Ga12CrDy4 (space group Im-3m, No. 229) by DFT-r2SCAN → permittivity at 633 nm (ε1) -6.1, permittivity at 633 nm (ε2) 25
Sn6Mg5Ca (space group Immm, No. 71) by DFT-r2SCAN → colour CIELAB (L*) 86, colour CIELAB (a*) 0.00, colour CIELAB (b*) 2, colour CIELAB (C*) 2
Sc3YCa3Te8 (space group R-3m, No. 166) by r2SCAN+rVV10 → interband ε2 (0.5 eV) 4.1, interband ε2 (0.75 eV) 0.64, interband ε2 (1 eV) 0.33, interband ε2 (1.25 eV) 0.39, interband ε2 (1.5 eV) 1.2, interband ε2 (2 eV) 2.4
CuRhHf2 (space group P4/mmm, No. 123) by DFT-r2SCAN → width of hyperbolic range 0.00 eV, mean interband ε2 from 800 to 2500 nm 27
FeCu3K2F12 (space group P-1, No. 2) by DFT-HSE06 → sizes of the largest moments within atomic spheres (Fe) 4.03 μB, sizes of the largest moments within atomic spheres (Cu) 1.24 μB, sizes of the largest moments within atomic spheres (F) 0.14 μB
BaCu2Te2 (space group Pnma) by r2SCAN+rVV10 → elastic constant (C44) 21.8 GPa, elastic constant (C55) 24.3 GPa, elastic constant (C66) 29.5 GPa
AlCo3Zr2 (space group P63/mmc, No. 194) by DFT-r2SCAN → bulk modulus 134 GPa
KSnS3 (space group P-1) by r2SCAN+rVV10 → energy of formation -0.8 eV/atom
AuLiP2 (space group Cc, No. 9) by DFT-HSE06 → theoretical band gap 0.7 eV
Cs3PuBr7 (space group Cm) by r2SCAN+rVV10 shifted to the HSE06 gap → theoretical onset above band gap 0.02 eV, onset of direct absorption at 10 per μm 4.16 eV, direct absorption at 589 nm 0.81 per μm, efficiency of an ideal solar cell 0.5 μm thick by direct absorption 22.0 %
Sn3InPt4Ba2 (space group P-4m2, No. 115) by DFT-r2SCAN → resistivity times mean free path along worst axis 29.1 ×10⁻¹⁶ Ω m²
Pb8CdB6O18 (space group R-3, No. 148) by DFT-r2SCAN → distance to the next valence band 0.01 eV